{"compound": "LiIO3", "space_group": "P63, #173", "system": "(10-10)-oriented surface, 4.7 Å film", "method": "vdW-DF-C09", "ionisation energy [eV]": 6.2}
{"compound": "AuPd2InSn2", "space_group": "P-3m1, #164", "system": "(10-10)-oriented surface, 11.9 Å film", "method": "r2SCAN", "surface energy γ [J m⁻²]": 0.6}